First-principles data

At the LAK level, Y8Si3Ge5O28 in P1, no. 1 (remark: doubtful: it includes the strain energy of another functional's geometry) shows an enthalpy of mixing ΔH_mix from the P43212 end members Y2Ge2O7 and Y2Si2O7 of 2.250 meV per atom.